Calculated properties

the aqueous cleavage of the Al-N bond of Al(OH)2(H2O)-NH2 (a cluster model of AlN) by H3PO4, 3 further explicit waters, etchant at 1 mol/L, an alternative to the lowest path found, a path on which the metal first binds the new group by PBE0-D3(BJ)/SMD//B3LYP-D4 (remark: this method missed its lab check; the metal has fewer neighbors than in many solids, so may react far more easily than its film; the metal may hold too few waters; ωB97M-V's barriers on metals are below measured ones) -> Gibbs energy barrier at 25 °C (largest rise from the reactants or any minimum reached first) 39.3 kJ/mol
amorphous HfO2 surface with 6.7 OH groups per square nanometer, reaction O-H* + Si2Cl6 → O-Si(SiCl3)Cl2* + HCl (first ligand exchange; SiCl3 = trichlorosilyl), 1.19 nm² cell by r2SCAN+rVV10 (remark: one patch of a glass that a learned potential made; other bonds change too; the saddle covers only part of the step) -> zero-point correction to the activation barrier (from the adsorbed state) -0.02 eV, zero-point correction to the transition-state energy (relative to the separated reactants) 0.02 eV
In-Ga-Zn oxide (amorphous, 1:2:1 metal atomic ratio), O atom (neighbours Ga at 1.81 Å (which has 4 O), Ga at 1.85 Å (4 O), In at 2.31 Å (3 O); 3.57 Å from the defect) at an O vacancy holding one H (charge -1; as H on metal; the missing O was bonded to 1 In, 1 Ga and 1 Zn; nearest metals In at 1.6 Å, Zn at 1.9 Å, Ga at 2.1 Å, Ga at 3.1 Å and Ga at 3.3 Å) by r2SCAN ΔSCF (remark: not checked against measurements; a learned potential made the glass; it may ionize in a larger cell; metals trap two of the electrons, and in HSE06 such forms are almost never as stable as charge +1; includes a lasting rearrangement of the glass; without the cell's charged background, about 0.2 eV higher per unit of positive charge) -> core-level O 1s binding-energy shift (relative to its element's mean in the defect-free film) -0.31 eV
amorphous In-Zn oxide (In:Zn = 2:1), O atom (bonded to 3 In; 3.39 Å from the defect) at an O vacancy (charge +2; the missing O was bonded to 4 In and 1 Zn; nearest metals In at 2.3 Å, In at 2.3 Å, Zn at 2.4 Å, In at 2.4 Å and In at 2.5 Å) by LAK on r2SCAN geometries (remark: such values missed their lab check; a learned potential made the glass) -> quadrupole coupling C_Q of ¹⁷O 3.47 MHz
lone rhenium adatom on suspended monolayer 1H-WSe2 with one W vacancy and its entire first Se coordination shell of six atoms also vacant, where it lands, in a periodic sheet of 74 atoms by HSE06+rVV10 on r2SCAN+rVV10 geometries -> highest filled level relative to the vacuum (on the atom's side) -5.63 eV, lowest empty level relative to the vacuum (on the atom's side) -4.78 eV
(0001)-oriented β-Si3N4 with surface concentrations of 6.0 × 10¹⁴ NH2/cm² and 6.0 × 10¹⁴ NH/cm², N atom (in NH; bonded to H, and to N of the surface; accepting an H bond from N) of reacted atomic N (turned into NH (with H from the slab, on N)), coverage 0.67 per nm² by r2SCAN on r2SCAN+rVV10 geometries (remark: other products may be lower; less sure, as electrons probably drifted into a level that the hole pulls down) -> Bader charge of N (with the core hole, counting its charge) -0.71 e, local spin moment of N (with the core hole) 0.13 μB, adsorbate's gain of Bader electrons with the core hole (which overstates the charge transfer) 0.91
rutile germanium oxide (space group P4_2/mnm, tetragonal), Cd-on-Ge substitution, charge -1, spin 1/2, about D2h symmetry, nucleus: O with 2 Ge at 1.79 Å and 1 Cd at 2.11 Å, 2.11 Å from the atom with the most spin, mean of 2 alike by HSE (remark: the sign means little, as η is near 1) -> quadrupole coupling eQVzz/h of ¹⁷O 6.64 MHz, field-gradient asymmetry η 0.91
bare Al(111) surface, surface Al atom (bonded to 6 Al, and to Cl of the adsorbate; 0.3 Å above the adsorbate-free surface's top heavy atom; one of 4 alike) beside intact adsorbed MoCl5, coverage 0.91 per nm² by RPBE ΔSCF on r2SCAN+rVV10 geometries (remark: its lab check passed, but had no case like this; may be in another magnetic state) -> core-level Al 2p3/2 binding energy (from the Fermi level, calibrated to one measured line) 72.85 eV, core-level Al 2p3/2 binding-energy shift (relative to the substrate's own line) 0.21 eV
Si(111), with one F on each top Si atom, after adsorbing 6.9 F per nm², reaction 1/2 F2(g) → F(surface), 1.15 nm² cell by rev-vdW-DF2//r2SCAN+rVV10 (remark: r2SCAN+rVV10 missed its lab check on metals; a rebuilt layer, which a real surface needn't reach) -> mean reaction energy (from zero up to this coverage) -3.73 eV, mean reaction energy (from 5.2 per nm² up to this coverage) -3.80 eV
C on Si's site with added H near the interface of nitrided SiO2 on the polar faces of 4H-SiC, 0.7 Å into the 4H-SiC from interface 1, the Si face, (0001), of 4H-SiC against nitrided SiO2 by r²SCAN (remark: one site in one model; the passivant doesn't stay bonded at the defect; not checked against measurements) -> binding energy (positive if bound) relative to a free H atom (charge +1 before and after) 4.15 eV, binding energy (positive if bound) relative to a free H atom (charge 0 before and after) 3.11 eV, binding energy (positive if bound) relative to a free H atom (Fermi level at the VBM of 4H-SiC) 4.15 eV, binding energy (positive if bound) relative to a free H atom (Fermi level at mid-gap of 4H-SiC) 3.11 eV
bare, unpassivated (001) surface of the monoclinic polymorph of ZrO2, C atom (in C2H5S; bonded to 2 H, C and S) of reacted EtSH (split into C2H5S (on Zr) and H (on O)), coverage 0.93 per nm² by PBEsol ΔSCF on r2SCAN+rVV10 geometries (remark: not checked against measurements; the surface is metastable, as it has a lower form; other products may be lower) -> core-level C 1s binding-energy shift (relative to C bonded to 2 H, C and S in gaseous EtSH) -1.27 eV
γ-InSe (R3m) with Si on 2% of the In sites (3.4×10²⁰ cm⁻³), bulk layered crystal, periodic array of neutral dopants, site beside 3 Se and 1 In (in its layer's lower half, along z), at the undoped r2SCAN+rVV10 lattice, site symmetry 3m, no spin-orbit coupling by r2SCAN on r2SCAN+rVV10 geometries (remark: not checked against measurements; another form is close in energy, and other methods may prefer it) -> dopant scattering potential for electrons (rms matrix element times cell volume, between states 0.76 Å⁻¹ apart and 0.73 eV from the band edge) 71 eV Å³
a parallel bilayer of GaSe sliding from AbbA BccB to AbbA CaaC stacking, under a vertical pressure of 4 GPa, sites lettered from the bottom, anions in capitals by LDA (remark: not checked against measurements) -> energy of a shear domain wall (Frenkel-Kontorova model) 1.297 eV/nm, energy of a tensile domain wall (Frenkel-Kontorova model) 2.098 eV/nm, width of a tensile domain wall (Frenkel-Kontorova model) 3.63 nm
amorphous In-Zn oxide (In:Zn = 1:3), Zn atom (bonded to 4 O; 3.83 Å from the defect) at an O vacancy (charge +2; the missing O was bonded to 2 In and 2 Zn; nearest metals In at 2.4 Å, In at 2.5 Å, Zn at 2.5 Å, Zn at 2.9 Å and Zn at 2.9 Å) by HSE06 on r2SCAN geometries (remark: such values missed their lab check; a learned potential made the glass) -> quadrupole coupling C_Q of ⁶⁷Zn 18.9 MHz
aluminium nitride, Ga–C complex (Ga_Al–C_N), in its lowest form at each charge by HSE (remark: not checked against measurements) -> relaxation volume (charge -1, Fermi level at the valence band top) 6.3 Å³, relaxation volume (charge -1, Fermi level at the conduction band bottom) -0.7 Å³, slope of the formation energy with tensile biaxial strain in the (001) plane (charge -1, Fermi level at the valence band top) -231 meV/%, slope of the formation energy with tensile strain under uniaxial stress along [100] (charge -1, Fermi level at the valence band top) -82 meV/%
boron nitride, primary knock-on boron atom, hexagonal BN structure, bonded to 3 N, 192-atom cell at 0 K, at r2SCAN+rVV10's lattice, kicked along [-0.54 -0.46 1 0.4], 43° from pointing at a bonded neighbour, on a line that passes 0.8 Å from the B atom 5.0 Å ahead, one trajectory after a recoil of 32.6 eV by r2SCAN molecular dynamics (remark: there may be one vacancy fewer) -> number of vacant B sites left 1, number of vacant N sites left 1
NF3 adsorbed on chlorinated rutile TiO2(110), with 2.6 terminal Cl and 2.6 bridging Cl per nm², coverage 0.87 per nm², intact by rev-vdW-DF2//r2SCAN+rVV10 (remark: not checked against measurements; depends on the slab's thickness) -> adsorption energy (negative if bound) -0.33 eV
diffusion of the pair of substitutional Cl and a vacancy on Si sites along the coincidence interface of tetragonal WSi2(110) with Ti-terminated TiN(111), matched at 4:9 surface cells, rotated by 0.2°, TiN strained by 1.2% and 0.4% by r²SCAN (remark: this method missed its lab check; an idealized interface) -> migration barrier (along [-111]) 4.14 eV, migration barrier (in the plane, perpendicular to [-111]) 4.14 eV, migration barrier in the easiest direction minus the bulk's 2.58 eV, migration barrier in the easiest direction minus the bulk's, plus the segregation energy 0.11 eV
reaction Ir(C2H4)2(Cp)* + O* → Ir(cyclo[CCHCHCHCH])(C2H4)2* + OH* on Ir(211) precovered with 7.7 O per nm², 1.82 nm² cell by optB88-vdW//rev-vdW-DF2 (remark: the same calculation in rev-vdW-DF2 missed its lab check on clean surfaces' barriers; the barrier may be too high, as the path starts above the reactants' lowest state; it binds differently on the clean surface; the clean surface's cell may differ in width) -> energy of the transition state less that on the clean surface, both relative to the gas 3.00 eV
C on O's site with added H near the interface of amorphous HfO2 on amorphous InGaZnO4, 6.1 Å into the amorphous InGaZnO4 from interface 1 by r²SCAN (remark: one site in one model; the passivant doesn't stay bonded at the defect; its depth differs with its charge; this method missed its lab check) -> O-H bond length (charge state +7) 0.982 Å, harmonic O-H stretch wavenumber (charge state +7) 3474 cm-1, anharmonic O-H stretch wavenumber (charge state +7) 3245 cm-1, harmonic O-D stretch wavenumber (charge state +7) 2529 cm-1, anharmonic O-D stretch wavenumber (charge state +7) 2408 cm-1
Ru(CH2CHCH2)2(cod) adsorbed on Ru(0001) precovered with 7.5 CO per nm², 1.59 nm² cell, cod: 1,5-cyclooctadiene by optB88-vdW//rev-vdW-DF2 (remark: the same calculation in rev-vdW-DF2 missed its lab check on clean surfaces) -> adsorption energy (negative if bound) -1.72 eV
gaseous NF2, name: nitrogen difluoride by binary-encounter-Bethe (BEB) theory on G0W0 levels//ωB97X-D3(BJ) (remark: not checked against measurements) -> total electron-impact ionization cross section at 200 eV 3.72 Å², total electron-impact ionization cross section at 500 eV 2.49 Å², total electron-impact ionization cross section at 1000 eV 1.59 Å²
titanium interstitial in amorphous Ru50Zr50, relaxed from the largest voids, mean over sites by PBEsol on r2SCAN geometries (remark: not checked against measurements; a learned potential made the glass) -> solution energy (against bulk Ti) -0.21 eV
orthorhombic Sb2Se3 (space group Pnma), interstitial P, with the pure elements as reservoirs by rev-vdW-DF2 with HSE06 band edges (remark: a lower state may be missing; not checked against measurements) -> formation energy with Fermi level in mid gap 1.07 eV, most stable charge with Fermi level in mid gap 3 e